First-principles data

crystal & symmetry & case & method & remark & maximum zone-center phonon frequency (no LO-TO splitting) [cm-1] \\
\hline
Al4GaNPAs3 & Cm & - & PET-MAD-S 1.6 (machine-learned potential) & without LO-TO splitting & 666 \\
Ru2FePd5 & I4/mmm & - & SevenNet-0 (machine-learned potential) & not the ground state; without LO-TO splitting & 222 \\
CdIn$_{3}$Mg$_{2}$Sc$_{6}$ & C2/m & +2.4% biaxial strain in the (100) plane, other dimensions held & r²SCAN & without LO-TO splitting & 275 \\
Ga$_{5}$Si & P-62m & - & PET-MAD-S 1.6 (machine-learned potential) & without LO-TO splitting & 151 \\